First-principles data

Q: What does DD-RSH-CAM with spin-orbit coupling give for orthorhombic TaSrCs2O4F [Cmcm]?
A: The calculated DD-RSH-CAM E_g(min. direct) − E_g(fundamental) is 0.00 eV.

Q: What does DD-RSH-CAM with spin-orbit coupling give for monoclinic AlMg2CaSrLiN4 [P2_1/m]?
A: The calculated DD-RSH-CAM E_g(min. direct) − E_g(fundamental) is 0.00 eV.

Q: What does DD-RSH-CAM with spin-orbit coupling give for rhombohedral VGa3O7 [R3m]?
A: The calculated DD-RSH-CAM E_g(min. direct) − E_g(fundamental) is 0.00 eV.

Q: What does DD-RSH-CAM with spin-orbit coupling give for Ge2Si17 [R3]?
A: The calculated DD-RSH-CAM E_g(min. direct) − E_g(fundamental) is 0.32 eV.

Task: estimate the DD-RSH-CAM with spin-orbit coupling result for triclinic W3Cl2F14 [P-1].
Answer: calculated DD-RSH-CAM E_g(min. direct) − E_g(fundamental) 0.04 eV

Task: estimate the DD-RSH-CAM with spin-orbit coupling result for hexagonal Ti3Zn2O8 [P6_3mc].
Answer: calculated DD-RSH-CAM E_g(min. direct) − E_g(fundamental) 0.10 eV

Q: What does DD-RSH-CAM with spin-orbit coupling give for rhombohedral Cd2Ca3As2S2 [R-3m]?
A: The calculated DD-RSH-CAM E_g(min. direct) − E_g(fundamental) is 0.16 eV.

Task: estimate the DD-RSH-CAM with spin-orbit coupling result for tetragonal AlAgSiTe4 [I-4].
Answer: calculated DD-RSH-CAM E_g(min. direct) − E_g(fundamental) 0.41 eV

Q: What does DD-RSH-CAM with spin-orbit coupling give for orthorhombic Cd2As2Te [P222_1]?
A: The calculated DD-RSH-CAM E_g(min. direct) − E_g(fundamental) is 0.22 eV.

Task: estimate the DD-RSH-CAM result for monoclinic Sc2Cu4Dy2K2S9 [C2/m] (remark: 4f levels left out).
Answer: calculated DD-RSH-CAM E_g(min. direct) − E_g(fundamental) 0.25 eV

Task: estimate the DD-RSH-CAM with spin-orbit coupling result for orthorhombic HfLuBa2HO5 [Pma2].
Answer: calculated DD-RSH-CAM E_g(min. direct) − E_g(fundamental) 0.00 eV

Task: estimate the DD-RSH-CAM with spin-orbit coupling result for orthorhombic BeSiAs2 [Pca2_1].
Answer: calculated DD-RSH-CAM E_g(min. direct) − E_g(fundamental) 0.06 eV

Task: estimate the DD-RSH-CAM with spin-orbit coupling result for BiAl(BO3)2 [C2].
Answer: calculated DD-RSH-CAM E_g(min. direct) − E_g(fundamental) 0.33 eV

Q: What does DD-RSH-CAM with spin-orbit coupling give for triclinic ZnLiI3 [P1]?
A: The calculated DD-RSH-CAM E_g(min. direct) − E_g(fundamental) is 0.00 eV.

Task: estimate the DD-RSH-CAM with spin-orbit coupling result for monoclinic Sc2SeSCl2 [P2/c].
Answer: calculated DD-RSH-CAM E_g(min. direct) − E_g(fundamental) 0.05 eV

Task: estimate the DD-RSH-CAM with spin-orbit coupling result for trigonal Si3AsH6 [P-3].
Answer: calculated DD-RSH-CAM E_g(min. direct) − E_g(fundamental) 0.11 eV

Q: What does DD-RSH-CAM give for βII-VLi3O4?
A: The calculated DD-RSH-CAM E_g(min. direct) − E_g(fundamental) is 0.06 eV.

Q: What does DD-RSH-CAM with spin-orbit coupling give for tetragonal ordered Mg0.5Zn0.5O [P4/mmm]?
A: The calculated DD-RSH-CAM E_g(min. direct) − E_g(fundamental) is 0.91 eV.

Task: estimate the DD-RSH-CAM result for monoclinic V2O5 [C2/m].
Answer: calculated DD-RSH-CAM E_g(min. direct) − E_g(fundamental) 0.40 eV

Task: estimate the DD-RSH-CAM with spin-orbit coupling result for WMo2Te6 [Cmcm].
Answer: calculated DD-RSH-CAM E_g(min. direct) − E_g(fundamental) 0.11 eV

Task: estimate the DD-RSH-CAM with spin-orbit coupling result for monoclinic Al2Si2Te7 [C2].
Answer: calculated DD-RSH-CAM E_g(min. direct) − E_g(fundamental) 0.13 eV

Q: What does DD-RSH-CAM with spin-orbit coupling give for rhombohedral NiZnF6 [R-3]?
A: The calculated DD-RSH-CAM E_g(min. direct) − E_g(fundamental) is 0.09 eV.

Task: estimate the DD-RSH-CAM with spin-orbit coupling result for Ga2Al4O9 [P3c1].
Answer: calculated DD-RSH-CAM E_g(min. direct) − E_g(fundamental) 0.05 eV

Q: What does DD-RSH-CAM with spin-orbit coupling give for orthorhombic GaLaO3 [Pnma]?
A: The calculated DD-RSH-CAM E_g(min. direct) − E_g(fundamental) is 0.06 eV.

Q: What does DD-RSH-CAM with spin-orbit coupling give for tetragonal Tl3KF4 [P4/nmm]?
A: The calculated DD-RSH-CAM E_g(min. direct) − E_g(fundamental) is 0.17 eV.

Task: estimate the DD-RSH-CAM with spin-orbit coupling result for Rb3Ca2F7 [I4/mmm].
Answer: calculated DD-RSH-CAM E_g(min. direct) − E_g(fundamental) 0.05 eV

Task: estimate the DD-RSH-CAM result for orthorhombic Al2BN3 [Cmc2_1].
Answer: calculated DD-RSH-CAM E_g(min. direct) − E_g(fundamental) 0.15 eV

Q: What does DD-RSH-CAM with spin-orbit coupling give for monoclinic MgYCaLiS4 [P2/m]?
A: The calculated DD-RSH-CAM E_g(min. direct) − E_g(fundamental) is 0.00 eV.

Q: What does DD-RSH-CAM with spin-orbit coupling give for ScSbSe3 [R3m]?
A: The calculated DD-RSH-CAM E_g(min. direct) − E_g(fundamental) is 0.00 eV.

Q: What does DD-RSH-CAM with spin-orbit coupling give for cation-ordered wurtzite WZn3N4?
A: The calculated DD-RSH-CAM E_g(min. direct) − E_g(fundamental) is 0.24 eV.

Task: estimate the DD-RSH-CAM with spin-orbit coupling result for rhombohedral Y2Te3 [R-3m].
Answer: calculated DD-RSH-CAM E_g(min. direct) − E_g(fundamental) 0.83 eV

Task: estimate the DD-RSH-CAM with spin-orbit coupling result for orthorhombic Hf2CaSrO6 [Pmc2_1].
Answer: calculated DD-RSH-CAM E_g(min. direct) − E_g(fundamental) 0.00 eV